When the reaction Si-H + HF → Si-F + H2 of one molecule with one Si-H bond in hydrogenated amorphous silicon carbonitride (SiCN:H) with 39% H (modelled as Si36N22C28H54) (at one 1.5 Å bond picked for a low transition state, with the attacked Si bonded to 1 H, 2 N and 1 C, and the leaving H to 1 Si) is calculated with PBE0-D3(BJ) on r2SCAN+rVV10 geometries (remark: the glass is a bond-switching model), the theoretical gap of the cell at Γ (before the molecule comes) is 5.46 eV, the theoretical gap of the cell at Γ (with the molecule beside it, before it reacts) is 5.49 eV and the theoretical gap of the cell at Γ (in the product) is 5.46 eV.
We ran PBEsol on HSE06 geometries on the O_i-Pt_Si complex in diamond cubic Si (charge +1, spin 1/2, about Cs symmetry, nucleus: Si with 4 Si at 2.35 to 2.37 Å, 5.89 Å from the atom with the most spin, mean of 2 alike) (remark: probably depends on the cell's size; the isotropic part lacks core polarization) and found that its isotropic ²⁹Si hyperfine coupling a is -4.17 MHz and its axial ²⁹Si hyperfine coupling b (A∥ = a + 2b) is -1.67 MHz.
When an O atom (of a hydroxyl; neighbours In at 2.27 Å (which has 6 O), In at 2.28 Å (6 O), In at 2.62 Å (6 O); H at 0.972 Å; 0.97 Å from the defect) at interstitial H (charge +1; as a hydroxyl; nearest metals In at 2.6 Å, In at 2.6 Å, In at 3.0 Å, Ga at 3.2 Å and In at 3.8 Å) in amorphous mixed oxide of indium, gallium and zinc in the atomic proportions 3:1:1 is calculated with LAK on r2SCAN geometries (remark: such values missed their lab check; a learned potential made the glass), the quadrupole coupling C_Q of ¹⁷O is -6.60 MHz and the field-gradient asymmetry η is 0.45.
When the reaction Si2H6(g) → Si2H5* + H* (dissociative adsorption; Si2H5 goes to the Ge atom and H to the Si atom) at neighbouring atoms of two dimers in one row (bare Si and bare Ge) on unpassivated, adsorbate-free Si(001) surface, 2×1 (2.36 nm² cell) is calculated with r2SCAN+rVV10 (remark: a state with two lone dangling bonds may have a lower, spin-polarized form), the zero-point correction to the reaction energy (from the separated reactants to the product) is 0.03 eV.
We ran optB88-vdW on rev-vdW-DF2 geometries on an ordered monolayer of the phosphonic acid C18H39O3P (R-PO(OH)2 → RPO3H* + ½ H2, R = octadecyl) on Cu(111) (clean surface) (5.21 molecules per nm², 2 per cell) (remark: this kind of calculation missed its lab check; such changes were mostly too negative; noisy by about 0.05 eV) and found that its change in work function on coating is -1.02 eV.
We ran HSE06 on r2SCAN+rVV10 geometries on an unsupported 4-cation-layer (001) slab cleaved from ferroelectric o-HfO2 (Pca21) (polar axis c, with 2 H2O taken up on each face per 26 Å² cell) (remark: not checked against measurements; includes the effect of the field from its faces' net charge; it may have no barrier to the lower form; only metastable) and found that its excess energy per surface area (mean of both faces, relative to the crystal and free H2O at 0 K) is 0.110 J/m² and its energy relative to the bulk monoclinic (P21/c) phase and free H2O at 0 K is 117.5 meV per cation.
When Cu at the coherent twin boundary of a Σ3 (111)[1-10] symmetric tilt bicrystal of fcc Ir (substituting for Ir, 1.3 solute atoms per nm²) is calculated with r2SCAN, the shortest Cu-Ir distance is 2.72 Å, the Bader charge of the Cu solute is 0.39 e and the expansion normal to the boundary, relative to the clean one is -0.02 Å.
We ran LAK ΔSCF on r2SCAN geometries on an O atom (of a hydroxyl; neighbours Ga at 1.91 Å (which has 4 O), Ga at 1.95 Å (4 O); H at 0.993 Å; 0.99 Å from the defect) at interstitial H (charge +1; as a hydroxyl; nearest metals Ga at 2.4 Å, Ga at 2.5 Å, Ga at 2.5 Å, Ga at 2.7 Å and In at 3.2 Å) in amorphous In-Ga-Zn oxide (In:Ga:Zn = 1:3:2) (remark: a learned potential made the glass; without the cell's charged background, about 0.2 eV higher per unit of positive charge) and found that its core-level O 1s binding-energy shift (relative to its element's mean in the defect-free film) is 1.53 eV.
When the reaction NbCp(CO)3* → NbCp(CO)2* + CO* on Si-terminated NbSi2(10-12) is calculated with harmonic transition-state theory on RPBE//rev-vdW-DF2 (remark: the barrier may be too low, as DFT didn't follow the whole path; the barrier may be far too high, as the path may not begin at the reactant's lowest pose; an earlier saddle may be higher), the log10 of the backward rate constant in s⁻¹ (300 °C, per site at unit coverages) is 6.2.
We ran HSE06 on O replacing N in the TiN(001) / a-Ta2O5 / TiN(001) stack (in the electrode's outer plane at interface 1, at a site bonded to 1 Ta + 5 Ti, 8.6×10¹³ per cm²) (remark: one site in one model; not checked against measurements) and found that its formation energy at the electrode's Fermi level (against O2 molecules and N2 molecules) is -1.66 eV.
When interstitial O in monoclinic ZrO2 (space group P21/c) (charge -1, spin 1/2, about C1 symmetry, nucleus: Zr with 7 O at 2.06 to 2.29 Å, 3.19 Å from the atom with the most spin) is calculated with DD-PBE0 on HSE06 geometries (remark: this charge is never the stable one; the sign means little, as η is near 1), the quadrupole coupling eQVzz/h of ⁹¹Zr is -20.9 MHz.
We ran r2SCAN on interstitial H in amorphous In-Ga-Zn oxide (In:Ga:Zn = 5:1:6) (charge -1, as a hydroxyl whose O is bonded to Zn at 2.09 Å, In at 2.13 Å, with the next O 1.64 Å from H) (remark: a learned potential made the glass; this method's wavenumbers just missed their lab check) and found that its harmonic O-H stretch wavenumber is 3367 cm-1, its O-H bond length is 0.978 Å and its Bader charge of H is 0.59 e.